Crystal	Space group	Case	Method	Remark	Formation enthalpy [eV]
YNaO2	C2/c	neutral interstitial H atom, 32-atom supercell, referenced to the pure elements	DFT (LDA)	doubtful: it includes the strain energy of another functional's geometry	2.20